DFT results

Crystal	Case	Functional	Remark	Result
acid hydrolysis of the Si–O bond in the low-k organosilicate cluster model Si(CH3)(OH)2-OSiH3 by aqueous H3O⁺	microsolvated by 6 extra waters, 1 mol/L etchant, associative route	ωB97M-V/SMD//B3LYP-D4	this method missed its lab check; the change with temperature is unreliable; probably too high, as the hydronium must stay beside the bond	effective activation Gibbs energy at 80 °C (maximum rise above the lowest preceding minimum, reactants included) 84.6 kJ/mol; log10 of the Eyring rate constant per bond (s⁻¹) at 80 °C and 1 M etchant 0.4; effective activation Gibbs energy at 160 °C (maximum rise above the lowest preceding minimum, reactants included) 98.9 kJ/mol; log10 of the Eyring rate constant per bond (s⁻¹) at 160 °C and 1 M etchant 1.0
aqueous oxidation of the Si-Si bond of Si(OH)3-SiH2CH3 (a cluster model of carbon-doped silicon) by H2O2	3 additional explicit water molecules, 1 M etchant, stepwise oxidation	ωB97M-V/SMD//B3LYP-D4	this method missed its lab check; the change with temperature is unreliable	effective activation Gibbs energy at 80 °C (maximum rise above the lowest preceding minimum, reactants included) 115.8 kJ/mol; log10 of the Eyring rate constant per bond (s⁻¹) at 80 °C and 1 M etchant -4.3
HCl etching of the Sn-O bond of the Sn(OH)3-OIn(OH)2(H2O) cluster (model of an In, Ga, Zn or Sn oxide, e.g. IGZO or ITO) in water	3 additional explicit water molecules, 1 M preassociated etchant, incoming ligand binds to the metal first	ωB97M-V/SMD//B3LYP-D4	this method missed its lab check; the change with temperature is unreliable; the metal has fewer neighbors than in many solids, so may react far more easily than its film; the metal may hold too few waters; ωB97M-V's barriers on metals are below measured ones; forms with a further bridge, which can be much lower, were left out	effective activation Gibbs energy at 80 °C (maximum rise above the lowest preceding minimum, reactants included) 51.0 kJ/mol; log₁₀(k_TST/s⁻¹) per bond (80 °C, [preassociated etchant] = 1 M) 5.3
Si–N bond scission by aqueous HF/H3PO4 in the SiN_x model cluster Si(OH)F2-NHSiH3	1 M pre-complexed etchant, +3 explicit H2O, associative route	ωB97M-V/SMD//B3LYP-D4	this method missed its lab check; the change with temperature is unreliable; ωB97M-V's Si-N barriers are far below those from measured etch rates	effective activation Gibbs energy at 80 °C (maximum rise above the lowest preceding minimum, reactants included) 50.7 kJ/mol; log₁₀(k_TST/s⁻¹) per bond (80 °C, [preassociated etchant] = 1 M) 5.4; effective activation Gibbs energy at 160 °C (maximum rise above the lowest preceding minimum, reactants included) 66.7 kJ/mol; log₁₀(k_TST/s⁻¹) per bond (160 °C, [preassociated etchant] = 1 M) 4.9
HF-induced splitting of the Si–N bond in a water-solvated silicon nitride cluster (SiF3-N(SiH3)2)	microsolvated by 6 extra waters, 1 mol/L etchant, associative route	ωB97M-V/SMD//B3LYP-D4	this method missed its lab check; the change with temperature is unreliable; ωB97M-V's Si-N barriers are far below those from measured etch rates	effective activation Gibbs energy at 80 °C (maximum rise above the lowest preceding minimum, reactants included) 38.9 kJ/mol; log10 of the Eyring rate constant per bond (s⁻¹) at 80 °C and 1 M etchant 7.1
the aqueous cleavage of the B-O bond of [BF3-OSiH3]⁻ (a cluster model of borosilicate glass) by OH⁻	3 further explicit waters, etchant at 1 mol/L, direct path with no adduct	ωB97M-V/SMD//B3LYP-D4	this method missed its lab check; the change with temperature is unreliable; continuum solvation is poor at so high a charge	effective activation Gibbs energy at 80 °C (maximum rise above the lowest preceding minimum, reactants included) 200.0 kJ/mol; log10 of the Eyring rate constant per bond (s⁻¹) at 80 °C and 1 M etchant -16.7
neutral In–O bond hydrolysis in InF2(H2O)–OIn(OH)2(H2O) (In2O3 cluster model) in water	hydrolytic cleavage in neat water with 3 additional explicit waters	ωB97M-V/SMD//B3LYP-D4	this method missed its lab check; the change with temperature is unreliable; the metal has fewer neighbors than in many solids, so may react far more easily than its film; the metal may hold too few waters; ωB97M-V's barriers on metals are below measured ones; forms with a further bridge, which can be much lower, were left out	effective activation Gibbs energy at 80 °C (maximum rise above the lowest preceding minimum, reactants included) 46.4 kJ/mol; decadic logarithm of the Eyring–Polanyi rate per bond in s⁻¹ at 80 °C in neat water 6.0; effective activation Gibbs energy at 160 °C (maximum rise above the lowest preceding minimum, reactants included) 48.4 kJ/mol; decadic logarithm of the Eyring–Polanyi rate per bond in s⁻¹ at 160 °C in neat water 7.1
aqueous-phase reaction SiH(GeH3)2-OH + OH⁻ breaking the Si-O bond (cluster model of SiGe)	microsolvated by 3 extra waters, 1 mol/L etchant, associative route	ωB97M-V/SMD//B3LYP-D4	this method missed its lab check; the change with temperature is unreliable	effective activation Gibbs energy at 80 °C (maximum rise above the lowest preceding minimum, reactants included) 56.9 kJ/mol; log10 of the Eyring rate constant per bond (s⁻¹) at 80 °C and 1 M etchant 4.4
reaction of Si(OH)3-OH with HF in water that breaks the Si-O bond	microsolvated by 4 extra waters, 1 mol/L etchant, associative route	ωB97M-V/SMD//B3LYP-D4	this method missed its lab check; the change with temperature is unreliable	effective activation Gibbs energy at 80 °C (maximum rise above the lowest preceding minimum, reactants included) 72.1 kJ/mol; log10 of the Eyring rate constant per bond (s⁻¹) at 80 °C and 1 M etchant 2.2
the aqueous cleavage of the Si-O bond of Si(OH)3-OH by HF2⁻	4 further explicit waters, etchant at 1 mol/L, associative path	ωB97M-V/SMD//B3LYP-D4	this method missed its lab check; the change with temperature is unreliable	effective activation Gibbs energy at 80 °C (maximum rise above the lowest preceding minimum, reactants included) 59.7 kJ/mol; log10 of the Eyring rate constant per bond (s⁻¹) at 80 °C and 1 M etchant 4.0
SiF3-SiF3/OH⁻ etch reaction (silicon cluster model, Si-Si bond breaking, aqueous)	microsolvated by 3 extra waters, 1 mol/L etchant, associative route	ωB97M-V/SMD//B3LYP-D4	this method missed its lab check; the change with temperature is unreliable	effective activation Gibbs energy at 80 °C (maximum rise above the lowest preceding minimum, reactants included) 45.6 kJ/mol; log10 of the Eyring rate constant per bond (s⁻¹) at 80 °C and 1 M etchant 6.1
aqueous cleavage of the Si-H bond of Si(OH)3-H by F⁻ with NH4⁺	1 M pre-complexed etchant, +3 explicit H2O, associative route	ωB97M-V/SMD//B3LYP-D4	this method missed its lab check; the change with temperature is unreliable	effective activation Gibbs energy at 80 °C (maximum rise above the lowest preceding minimum, reactants included) 86.1 kJ/mol; log₁₀(k_TST/s⁻¹) per bond (80 °C, [preassociated etchant] = 1 M) 0.1
SiCN etching in water (cluster Si(CH3)2(NH2)-NHSiH3, Si-N bond broken by 2 HF)	1 M pre-complexed etchant, +3 explicit H2O, associative route	ωB97M-V/SMD//B3LYP-D4	this method missed its lab check; the change with temperature is unreliable; ωB97M-V's Si-N barriers are far below those from measured etch rates	effective activation Gibbs energy at 80 °C (maximum rise above the lowest preceding minimum, reactants included) 34.4 kJ/mol; log₁₀(k_TST/s⁻¹) per bond (80 °C, [preassociated etchant] = 1 M) 7.8
the aqueous cleavage of the Si-N bond of Si(OPO(OH)2)(OH)2-NHSiH3 (a cluster model of nitride in phosphoric acid) by HF with HCl	3 further explicit waters, etchant at 1 mol/L, its parts already together, associative path	ωB97M-V/SMD//B3LYP-D4	this method missed its lab check; the change with temperature is unreliable; ωB97M-V's Si-N barriers are far below those from measured etch rates	effective activation Gibbs energy at 80 °C (maximum rise above the lowest preceding minimum, reactants included) 19.0 kJ/mol; log₁₀(k_TST/s⁻¹) per bond (80 °C, [preassociated etchant] = 1 M) 10.1
aqueous cleavage of the Ge-O bond of Ge(GeH3)(OH)2-OGeH3 (a cluster model of germanium's native oxide) by water	associative mechanism, in pure water, 3 extra water molecules treated explicitly	ωB97M-V/SMD//B3LYP-D4	this method missed its lab check; the change with temperature is unreliable	effective activation Gibbs energy at 80 °C (maximum rise above the lowest preceding minimum, reactants included) 101.8 kJ/mol; decadic logarithm of the Eyring–Polanyi rate per bond in s⁻¹ at 80 °C in neat water -2.2; effective activation Gibbs energy at 160 °C (maximum rise above the lowest preceding minimum, reactants included) 118.0 kJ/mol; decadic logarithm of the Eyring–Polanyi rate per bond in s⁻¹ at 160 °C in neat water -1.3
reaction Si(OSiH3)2(OH)-OH + HO2⁻ (aq, Si-O cleavage, anion O-O bond kept, SiO2 cluster model)	microsolvated by 3 extra waters, 1 mol/L etchant, associative route	ωB97M-V/SMD//B3LYP-D4	this method missed its lab check; the change with temperature is unreliable	effective activation Gibbs energy at 80 °C (maximum rise above the lowest preceding minimum, reactants included) 66.5 kJ/mol; log10 of the Eyring rate constant per bond (s⁻¹) at 80 °C and 1 M etchant 3.0